clean Ta-terminated θ-TaN(0001) surface with an adsorbed Co_6 cluster, most favorable adsorption geometry found, cluster unreacted with the surface; PBEsol (remark: the same calculation in r2SCAN+rVV10 missed its lab check); −E_form per atom of the adsorbed cluster, relative to isolated adatoms (positive = stable): 0.10 eV; ΔE per atom relative to bulk metal: 0.05 eV; cohesive energy per atom of the adsorbed cluster, including its bonding to the surface, vs. free atoms (positive = bound): 5.77 eV; reaction energy for dissociation into adsorbed fragments of 4 and 2 atoms: 0.67 eV; reaction energy for dissociation into adsorbed fragments of 3 and 3 atoms: 0.61 eV
a 2-atom Ir cluster on Ir(111), lowest form found, unreacted with the surface; PBEsol (remark: the same calculation in r2SCAN+rVV10 missed its lab check); −E_form per atom of the adsorbed cluster, relative to isolated adatoms (positive = stable): 0.43 eV; single-atom removal energy, referenced to an isolated adatom on the surface: 0.86 eV; ΔE per atom relative to bulk metal: 1.81 eV; cohesive energy per atom of the adsorbed cluster, including its bonding to the surface, vs. free atoms (positive = bound): 6.56 eV
5-atom Ta nucleus on a Mo(110) substrate, most favorable adsorption geometry found, cluster unreacted with the surface; RPBE (remark: the same calculation in r2SCAN+rVV10 missed its lab check); −E_form per atom of the adsorbed cluster, relative to isolated adatoms (positive = stable): 0.57 eV; single-atom removal energy, referenced to an isolated adatom on the surface: 0.49 eV; ΔE per atom relative to bulk metal: 0.50 eV; cohesive energy per atom of the adsorbed cluster, including its bonding to the surface, vs. free atoms (positive = bound): 6.98 eV; reaction energy for dissociation into adsorbed fragments of 3 and 2 atoms: 0.97 eV
Fe_5 on clean TiN(100), most favorable adsorption geometry found, cluster unreacted with the surface; RPBE (remark: the same calculation in r2SCAN+rVV10 missed its lab check; its magnetic state differs between methods); −E_form per atom of the adsorbed cluster, relative to isolated adatoms (positive = stable): 1.11 eV; single-atom removal energy, referenced to an isolated adatom on the surface: 1.76 eV; ΔE per atom relative to bulk metal: 1.31 eV; cohesive energy per atom of the adsorbed cluster, including its bonding to the surface, vs. free atoms (positive = bound): 2.97 eV; reaction energy for dissociation into adsorbed fragments of 3 and 2 atoms: 2.36 eV
2-atom tungsten cluster on the (111) surface of silicon, each top Si atom capped by one H, minimum-energy geometry found, adsorbate–surface reaction allowed; r2SCAN+rVV10 (remark: this method missed its lab check; it reacts with the surface, and a lower structure may well be missing); −E_form per atom of the adsorbed cluster, relative to isolated adatoms (positive = stable): 0.09 eV; ΔE per atom relative to bulk metal: 3.56 eV; cohesive energy per atom of the adsorbed cluster, including its bonding to the surface, vs. free atoms (positive = bound): 4.79 eV
a 6-atom Ru cluster on W(110), lowest form found, unreacted with the surface; RPBE (remark: the same calculation in r2SCAN+rVV10 missed its lab check); −E_form per atom of the adsorbed cluster, relative to isolated adatoms (positive = stable): 0.00 eV; single-atom removal energy, referenced to an isolated adatom on the surface: -0.06 eV; ΔE per atom relative to bulk metal: -0.15 eV; cohesive energy per atom of the adsorbed cluster, including its bonding to the surface, vs. free atoms (positive = bound): 6.13 eV; reaction energy for dissociation into adsorbed fragments of 4 and 2 atoms: 0.10 eV; reaction energy for dissociation into adsorbed fragments of 3 and 3 atoms: 0.05 eV
6-atom In cluster on hydroxylated α-Al₂O₃(0001), with 15.3 bridging OH per nm², most favorable adsorption geometry found, cluster unreacted with the surface; r2SCAN+rVV10 (remark: this method missed its lab check); −E_form per atom of the adsorbed cluster, relative to isolated adatoms (positive = stable): 0.86 eV; single-atom removal energy, referenced to an isolated adatom on the surface: 1.35 eV; cohesive energy per atom of the adsorbed cluster, including its bonding to the surface, vs. free atoms (positive = bound): 1.85 eV; reaction energy for dissociation into adsorbed fragments of 4 and 2 atoms: 1.63 eV; reaction energy for dissociation into adsorbed fragments of 3 and 3 atoms: 2.17 eV
Co_6/h-BN monolayer, most favorable adsorption geometry found, cluster unreacted with the surface; r2SCAN+rVV10 (remark: this method missed its lab check); −E_form per atom of the adsorbed cluster, relative to isolated adatoms (positive = stable): 1.85 eV; single-atom removal energy, referenced to an isolated adatom on the surface: 3.05 eV; cohesive energy per atom of the adsorbed cluster, including its bonding to the surface, vs. free atoms (positive = bound): 2.60 eV; reaction energy for dissociation into adsorbed fragments of 4 and 2 atoms: 3.89 eV; reaction energy for dissociation into adsorbed fragments of 3 and 3 atoms: 4.52 eV